Crystal & Symmetry & System & Method & Remark & Surface energy [J/m2] & observed \\
\hline
CaCuSn & P4/nmm, #129 & (100) facet, 4.4 Å thick layer & r²SCAN & - & 0.84 & - \\
FePtPdNi & R3m, #160 & (11$\bar{2}$0) facet, 5.3 Å thick layer & EAM (force field) & - & 2.24 & - \\
Mg$_{2}$IrSi$_{2}$ & P4/mbm, #127 & (100) facet, 15.5 Å thick layer & HSE & doubtful: it includes the strain energy of another functional's geometry & 1.81 & - \\
Sc5RuPd4 & P4/mmm & (110) surface, 4.6 Å film & GGA-PBEsol & - & 1.45 & - \\
Cd4ZnO5 & R3m & (11-20) surface, 5.2 Å film & vdW-DF-C09 & doubtful: it includes the strain energy of another functional's geometry & 1.14 & - \\
InAl$_{3}$N$_{4}$ & R3m, #160 & (11$\bar{2}$0) facet, 6.4 Å thick layer & GGA-PBEsol & - & 1.84 & - \\
Sc4AsTe3 & I4/mmm & (100) surface, 8.5 Å film & PET-MAD-S 1.6 (machine-learned potential) & - & 0.40 & - \\
F$_{3}$Li$_{2}$Rb(100) slab & I4/mmm & 5.8 Å film & HSE & - & 0.39 & - \\
SnHg3Se4 & Pmn21 & (110) surface, 11.4 Å film & rev-vdW-DF2 & doubtful: it includes the strain energy of another functional's geometry & 0.19 & - \\
HfNb$_{2}$C$_{3}$ & P$\bar{3}$m1, #164 & (10$\bar{1}$0) facet, 11.0 Å thick layer & r²SCAN & - & 3.66 & - \\
monoclinic wolframite ScNbO$_{4}$ & - & (110) facet, 3.7 Å thick layer & LDA & doubtful: it includes the strain energy of another functional's geometry & 1.39 & - \\
TaPt & P4/mmm & (101) surface, 4.6 Å film & HSE & doubtful: it includes the strain energy of another functional's geometry & 2.32 & - \\
SrMg2P2 & P-3m1 & (11-20) surface, 8.6 Å film & SevenNet-l3i5 (machine-learned potential) & - & 0.76 & - \\
TiNbPdZn & P4mm, #99 & (110) facet, 4.0 Å thick layer & r2SCAN+D3(BJ) & - & 2.20 & - \\
Pt$_{6}$Pd$_{5}$Ga & Immm, #71 & (001) facet, 17.5 Å thick layer & GGA-PBEsol & - & 2.06 & - \\
Mo$_{2}$AsS$_{2}$ & P2$_{1}$/m, #11 & (010) facet, 9.5 Å thick layer & HISS & doubtful: it includes the strain energy of another functional's geometry & 1.26 & - \\
MgYZn & P-62m & (10-10) surface, 19.3 Å film & vdW-DF-cx & doubtful: it includes the strain energy of another functional's geometry & 1.62 & - \\
Zr$_{4}$Ag & I4/m, #87 & (101) facet, 3.6 Å thick layer & r²SCAN & doubtful: it includes the strain energy of another functional's geometry & 1.78 & - \\
Pt$_{6}$Cu$_{5}$As & Immm, #71 & (001) facet, 17.6 Å thick layer & GGA-PBEsol & - & 2.18 & - \\
Rb & I4/mmm, #139 & (001) facet, 21.3 Å thick layer & r²SCAN & - & 0.10 & - \\
barite-type BaCrO$_{4}$ & - & (100) facet, 13.5 Å thick layer & CHGNet 0.3.0 (machine-learned potential) & - & 0.30 & - \\
Zr5In & Cmmm & (010) surface, 6.8 Å film & HISS & doubtful: it includes the strain energy of another functional's geometry & 1.96 & - \\
CdZn3Se2Te2 & R3m & (11-20) surface, 10.5 Å film & HISS & doubtful: it includes the strain energy of another functional's geometry & 0.31 & - \\
Sc2Ru3Al & Cmmm & (010) surface, 13.1 Å film & PET-OMat-S (machine-learned potential) & - & 1.69 & - \\
Cd$_{5}$ZnO$_{6}$ & C2/m, #12 & (010) facet, 4.9 Å thick layer & GGA-PBEsol & - & 1.33 & - \\
MoCo$_{2}$Al & P4/mmm, #123 & (110) facet, 5.7 Å thick layer & EAM (force field) & - & 1.74 & - \\
InAs & P4$_{2}$/mnm, #136 & (001) facet, 10.8 Å thick layer & MACE-MPA-0 (machine-learned potential) & - & 0.47 & InAs (F-43m): surface energy 0.43 J/m² (single crystal, (110) face, indentation) \\
BaGa & I4/mmm, #139 & (100) facet, 14.6 Å thick layer & HSE & doubtful: it includes the strain energy of another functional's geometry & 0.64 & - \\
Ga$_{3}$AlN$_{2}$P$_{2}$ & R3m, #160 & (11$\bar{2}$0) facet, 8.8 Å thick layer & r2SCAN+SOC & doubtful: it includes the strain energy of another functional's geometry & 0.54 & - \\
TaWMo4Al2 & R-3m & (11-20) surface, 6.6 Å film & EAM (force field) & - & 1.69 & - \\
Cr$_{2}$Al$_{3}$ & P4$_{1}$32, #213 & (001) facet, 12.9 Å thick layer & r²SCAN & doubtful: the cells may be in different spin or electronic states, so their differences needn't come from the stated change & 0.90 & - \\
Sc3Ru2Ir & P-3m1 & (10-10) surface, 11.7 Å film & PET-OMat-S (machine-learned potential) & - & 2.01 & - \\